When rhombohedral AgP$_3$Se$_6$ [R3, No. 146] is calculated with optB86b-vdW, the energy of exfoliation is 20.7 meV/Å^2.